CaPd2As2 (space group I4/mmm) (r2SCAN structure) was studied in r2SCAN + Boltzmann transport with a constant mean free path (remark: this method missed its lab check; the bands' parts of the mean Hall coefficient nearly cancel, so unequal scattering could change even its sign), where its apparent carrier density from the size of the mean Hall coefficient at 295 K equals 15.1 ×10²² cm⁻³ and its Hall mobility at 295 K per nm of mean free path equals 0.289 cm²/(V s).
Within TASK, a stack of GeO2 on Ge(001) (interface 2) (remark: one small model of the interface; the same calculation in HSE06 missed its lab check) is found to have a valence band offset (VBM of Ge less that of amorphous GeO2) of 2.77 eV and a conduction band offset (CBM of amorphous GeO2 less that of Ge) of 1.73 eV.
Within ωB97M-V//ωB97X-D3(BJ), the gas-phase electron-impact dissociative ionization AsO₂H + e⁻ → As(O)H⁺ (rearranged) + O + 2e⁻ (remark: not checked against measurements; unsure, as CCSD(T) disagrees) is found to have a thermochemical threshold energy at 0 K of 11.49 eV.
Interstitial B diffusion in Ir (space group #225) (B₂H₆/H₂ atmosphere at 1 bar per gas, treated as a dilute solid solution with no compound precipitation) was studied in RPBE + harmonic transition-state theory on rescaled r2SCAN geometries and vibrations (remark: the same calculation in r2SCAN missed its lab check on diffusivities), where its log10 of the permeability in atoms/(m s) (100 °C) equals -12.3.
The etch step *TiF + HF(g) → *TiF-F + H (on 1 O) (HF splitting its H-F bond; once the site has reacted with 1 HF) on SrTiO₃(001) (tetragonal phase, TiO₂ termination, no adsorbates) (1.21 nm² supercell) was studied in transition-state theory on HSE06-D3(BJ)//r2SCAN+rVV10 (remark: not checked against measurements; a barrierless path may exist; a higher saddle may lie on the way; a lower path may exist; a surface atom is also pulled from its site), where its log10 of the rate of crossing the barrier in s⁻¹ (from the gas at 1 Torr, per free site, 250 °C) equals 0.5, its log10 of the rate of crossing the barrier in s⁻¹ (from the gas at 1 Torr, per free site, 600 °C) equals 1.1, its log10 of the rate constant of crossing the barrier in s⁻¹ (from the adsorbed state, 25 °C) equals -5.7, its log10 of the rate constant of crossing the barrier in s⁻¹ (from the adsorbed state, 250 °C) equals 2.2 and its log10 of the rate constant of crossing the barrier in s⁻¹ (from the adsorbed state, 600 °C) equals 6.4.
Within HSE, an O atom (bonded to 2 Al at 1.73 to 2.11 Å and 1 Hf at 2.00 Å; 3.4 Å from the defect's centre; 0.5 Å into the amorphous Al2O3 from the interface) at interstitial H (charge +1; 1.9 Å into the amorphous Al2O3 from the interface) in a stack of amorphous Al₂O₃ with an amorphous HfO₂ overlayer (remark: one small model of the interface) is found to have an intrinsic-atomic-orbital (IAO) charge of O (ground state) of -0.81 e.
The V_Si-Hᵢ associate in N₂OSi₂ (space group #36) (charge -3, atom: Si with 3 N at 1.62 to 1.78 Å and 1 O at 1.67 Å, 2.9 Å from the defect) was studied in r²SCAN, where its Bader charge of Si (ground state) equals 3.10 e and its change in the Bader charge of Si (from the perfect crystal) equals -0.03 e.
Within transition-state theory on r2SCAN+rVV10, hexafluoroacetylacetone (enol) adsorbed on clean (111) facet of Cu (0.88 nm² supercell, gas pressure 10 Pa) is found to have a log10 of the equilibrium fractional coverage by the intact molecule, ignoring reactions (250 °C) of -6.5.
Within r2SCAN on HSE06 geometries, F_O in monoclinic HfO₂ (space group #14) (charge 0, spin 1/2, on the O site with 3 Hf at a mean 2.08 Å, about C1 symmetry, nucleus: Hf with 7 O at 2.07 to 2.25 Å, 3.2 Å from the atom with the most spin) (remark: hardly checked against measurements for such a metal; the orbital term is left out, and may be large; the isotropic part lacks core polarization) is found to have an isotropic ¹⁷⁷Hf hyperfine coupling a of -24.8 MHz and an axial ¹⁷⁷Hf hyperfine coupling b (A∥ = a + 2b) of 4.86 MHz.
Within rev-vdW-DF2, EtCp adsorbed on Rh(111) is found to have a net Bader charge on the adsorbate of -0.13 e, a work function change on adsorption (one adsorbate per 1.01 nm²) of -1.12 eV and a highest harmonic wavenumber of the adsorbate of 3088 cm-1.
Within HSE06 (partly with r2SCAN force constants) + T-matrix and Boltzmann transport, interstitial Li in zinc-blende BP (space group F-43m) (charge +1, no free-carrier scattering, 1e20 defects/cm³) (remark: the same calculation in r2SCAN missed its lab check on dopants that give free carriers) is found to have a mean phonon-defect scattering rate from the force-constant change alone (1.5 THz) of 0.0056 ns⁻¹, a mean phonon-defect scattering rate from the force-constant change alone (2 THz) of 0.018 ns⁻¹, a mean phonon-defect scattering rate from the force-constant change alone (3 THz) of 0.10 ns⁻¹, a mean phonon-defect scattering rate from the force-constant change alone (4 THz) of 0.35 ns⁻¹, a mean phonon-defect scattering rate from the force-constant change alone (6 THz) of 3.2 ns⁻¹ and a mean phonon-defect scattering rate from the force-constant change alone (8 THz) of 25 ns⁻¹.
Within PBEsol on HSE06 geometries, the Ge_Si-V_O associate in low quartz (O₂Si) (spin-1/2 center with charge +1 and roughly C1 symmetry) (remark: this charge is never the stable one) is found to have a net spin on all the Ge atoms of 0.60 electrons, a net spin on all the O atoms of 0.37 electrons and a net spin on all the Si atoms of 0.02 electrons.
Within PBEsol ΔSCF on r2SCAN+rVV10 geometries, an Al atom (bonded to 3 C, and to O of the surface) of intact adsorbed AlMe3 on hydroxylated (0001) surface of α-Al₂O₃ with a bridging OH density of 15.3 nm⁻² (adsorbate coverage of 0.73 per nm²) (remark: its lab check passed, but had no case like this) is found to have a core-level Al 2p3/2 binding-energy shift (relative to the substrate's own line) of -0.48 eV.
Within ωB97M-V//ωB97X-D3(BJ), gaseous BMe2(StBu) (name: (tert-butanethiolato)dimethylborane) is found to have a S 3p share of the orbital emptied by vertical ionization of 78 %, a B 2p share of the orbital emptied by vertical ionization of 10 %, a C 2p share of the orbital emptied by vertical ionization of 6 %, a H 1s share of the orbital emptied by vertical ionization of 4 % and a root-mean-square radius of the orbital emptied by vertical ionization of 1.6 Å.
Within GGA-PBEsol, wurtzite GaN with Mg on 8.33% of the cation sites and Hf on 8.33% of the cation sites ((0001) film at -2% biaxial strain, one quasi-random Ga40Mg4Hf4N48 cell) (remark: not checked against measurements) is found to have a longitudinal sound speed along c at open circuit of 7.37 km/s.
Within r2SCAN+rVV10, one Ni atom adsorbed on bare NiSi(010) (Pnma, b < a and b < c) (remark: this method missed its lab check on barriers; the thin slab distorts; the surface is metastable, as it has a lower form) is found to have a hopping diffusion barrier in the easiest direction of 1.276 eV and a hopping diffusion barrier in the second easiest direction of 2.328 eV.
Within r2SCAN-D4/SMD//B3LYP-D4, the aqueous cleavage of the Ti-N bond of Ti(OH)3-NHTi(OH)3 (a cluster model of the oxidised surface of a nitride of Ti) by acetic acid (3 additional explicit H₂O, etchant at 1 mol L⁻¹, path starting with binding of the new group at the metal center) (remark: this method missed its lab check; a lower path may exist; the metal has fewer neighbors than in many solids, so may react far more easily than its film; the metal may hold too few waters; ωB97M-V's barriers on metals are below measured ones; forms with a further bridge, which can be much lower, were left out) is found to have a Gibbs energy barrier at 25 °C (largest rise from the reactants or any minimum reached first) of 18.2 kJ/mol and a log10 of the Eyring rate per bond in s⁻¹ (25 °C, 1 mol/L of etchant) of 9.6.
Within r²SCAN, Mn on Ga's site at the antiphase boundary on (110) in GaSb (space group F-43m) (charge -1) is found to have a magnetic moment of Mn (on the site nearest the fault plane) of 4.40 μB and a magnetic moment of Mn (far from the fault) of 4.42 μB.
Within ωB97M-V//ωB97X-D3(BJ), the gas-phase dissociative ionization e⁻ + Ru(PhEt)(C4H6) → Ru(C4H6)⁺ + PhEt + 2 e⁻ (PhEt: ethylbenzene, ligand: butadiene) (remark: not checked against measurements) is found to have a thermochemical threshold energy at 0 K of 9.38 eV.
Mg_C in 4H-CSi (4H, C k site, neutral charge state, off-site Mg (interstitial–vacancy-like)) was studied in GGA-PBEsol (remark: from a small supercell, whose images affect the defect strongly), where its distance from Mg to Si (the 3rd nearest Si among the neighbors of Mg and of its starting site) equals 2.28 Å, its stretching force constant between Mg and Si (the 3rd nearest Si among the neighbors of Mg and of its starting site) equals 11.1 eV/Å², its distance from Mg to Si (the 4th nearest Si among the neighbors of Mg and of its starting site) equals 2.77 Å and its stretching force constant between Mg and Si (the 4th nearest Si among the neighbors of Mg and of its starting site) equals 2.2 eV/Å².
SiHN(CH₃)₂ adspecies on the Si termination of Mo₃Si(110) was studied in rev-vdW-DF2 (remark: this method missed its lab check; some starts fell apart, so it may be short-lived), where its formation energy (against CH4(g), NH3(g), SiH4(g) and H2(g)) equals 0.13 eV.
Within PBE0-D3(BJ), gaseous BMe2(SH) is found to have a dipole moment of 1.16 D, a HOMO energy of -7.85 eV, a calculated HOMO-LUMO gap of 7.41 eV, a zero-point energy of 228.8 kJ/mol, a standard entropy at 298 K of 326 J/(mol K) and a harmonic wavenumber of the strongest infrared band of 1116 cm-1.
InPt (space group #12) (r2SCAN-relaxed structure, b < c < a) was studied in PBEsol + Boltzmann transport with a constant mean free path (remark: the same calculation in r2SCAN missed its lab check; so anisotropic that a polycrystal's value can lie far from the mean), where its ordinary weak-field Hall coefficient at 295 K (negative if electron-like) (averaged over directions) equals 0.230 ×10⁻¹⁰ m³/C.
Within optB88-vdW//rev-vdW-DF2, CN(ads) → C(ads) + N(ads) on Ti₅Si₃(0001) with Si/Ti termination (remark: the same calculation in rev-vdW-DF2 missed its lab check; the program warned about an electronic state) is found to have an activation barrier from the adsorbed reactant of 1.54 eV.